DFT results

Mg₃AgAu₁₂ [P4/mmm] / DFT (r2SCAN) / shear modulus of elasticity: 25.3 GPa / Young's modulus of elasticity: 71.3 GPa / Poisson coefficient: 0.41 / crystal density: 15.2 g cm⁻³ / hydrostatic bulk modulus: 130 GPa / AU: 0.43
Mg2ScTaN4 [P2/m] / DFT (r2SCAN) / shear modulus of elasticity: 150 GPa / Young's modulus of elasticity: 360 GPa / Poisson coefficient: 0.20 / crystal density: 6.43 g cm⁻³ / hydrostatic bulk modulus: 201 GPa / AU: 0.48
NiGeF₆ [P3̄1c] / r2SCAN+U / shear modulus of elasticity: 44.4 GPa / Young's modulus of elasticity: 107 GPa / Poisson coefficient: 0.21 / crystal density: 4.59 g cm⁻³ / hydrostatic bulk modulus: 59.1 GPa / AU: 0.61
Ag₂Cr₃TaS₈ [R3̄m] / DFT (r2SCAN) / shear modulus of elasticity: 28.3 GPa / Young's modulus of elasticity: 76.4 GPa / Poisson coefficient: 0.35 / crystal density: 4.97 g cm⁻³ / hydrostatic bulk modulus: 86.0 GPa / AU: 0.42
CdC₂O₂N₂H₆I₂ [P1̄] / r2SCAN+rVV10 / shear modulus of elasticity: 5.4 GPa / Young's modulus of elasticity: 14.6 GPa / Poisson coefficient: 0.35 / crystal density: 3.37 g cm⁻³ / hydrostatic bulk modulus: 14.4 GPa / AU: 15
LiNdGe2 [Pnma] / DFT (r2SCAN) / shear modulus of elasticity: 45.4 GPa / Young's modulus of elasticity: 109 GPa / Poisson coefficient: 0.20 / crystal density: 5.96 g cm⁻³ / hydrostatic bulk modulus: 58.4 GPa / AU: 0.64
ScTiCu [P4/nmm] / DFT (r2SCAN) / shear modulus of elasticity: 41.6 GPa / Young's modulus of elasticity: 109 GPa / Poisson coefficient: 0.31 / crystal density: 4.99 g cm⁻³ / hydrostatic bulk modulus: 96.6 GPa / AU: 0.17
MgCo₂Si [P4/mmm] / DFT (r2SCAN) / shear modulus of elasticity: 99.6 GPa / Young's modulus of elasticity: 242 GPa / Poisson coefficient: 0.22 / crystal density: 6.01 g cm⁻³ / hydrostatic bulk modulus: 138 GPa / AU: 0.45
Mg2ScTaO6 [R3] / DFT (r2SCAN) / shear modulus of elasticity: 94.5 GPa / Young's modulus of elasticity: 240 GPa / Poisson coefficient: 0.27 / crystal density: 5.61 g cm⁻³ / hydrostatic bulk modulus: 173 GPa / AU: 0.07
Mg2Ta2O7 [P-1] / DFT (r2SCAN) / shear modulus of elasticity: 54.0 GPa / Young's modulus of elasticity: 141 GPa / Poisson coefficient: 0.30 / crystal density: 6.27 g cm⁻³ / hydrostatic bulk modulus: 118 GPa / AU: 1.0
ordered Zr₁.₅Ti₁.₅Au [Pmm2] / DFT (r2SCAN) / shear modulus of elasticity: 63.7 GPa / Young's modulus of elasticity: 164 GPa / Poisson coefficient: 0.29 / crystal density: 8.95 g cm⁻³ / hydrostatic bulk modulus: 129 GPa / AU: 0.22
Ti₂CrIr₂PdAl₂ [P4̄m2] / DFT (r2SCAN) / shear modulus of elasticity: 81.6 GPa / Young's modulus of elasticity: 215 GPa / Poisson coefficient: 0.32 / crystal density: 10.1 g cm⁻³ / hydrostatic bulk modulus: 197 GPa / AU: 1.4
MgCo2SbO6 [R3] / r2SCAN+U / shear modulus of elasticity: 85.0 GPa / Young's modulus of elasticity: 220 GPa / Poisson coefficient: 0.29 / crystal density: 5.79 g cm⁻³ / hydrostatic bulk modulus: 175 GPa / AU: 0.23
La₂Cr₂C₃ [C2/m] / DFT (r2SCAN) / shear modulus of elasticity: 52.3 GPa / Young's modulus of elasticity: 137 GPa / Poisson coefficient: 0.31 / crystal density: 6.51 g cm⁻³ / hydrostatic bulk modulus: 122 GPa / AU: 0.73
Mg₃Rh₄B₂ [P2/m] / DFT (r2SCAN) / shear modulus of elasticity: 66.4 GPa / Young's modulus of elasticity: 172 GPa / Poisson coefficient: 0.29 / crystal density: 7.19 g cm⁻³ / hydrostatic bulk modulus: 136 GPa / AU: 0.86
ordered PtSe₀.₅S₀.₅ [P4̄m2] / DFT (r2SCAN) / shear modulus of elasticity: 29.6 GPa / Young's modulus of elasticity: 82.5 GPa / Poisson coefficient: 0.39 / crystal density: 10.3 g cm⁻³ / hydrostatic bulk modulus: 121 GPa / AU: 3.4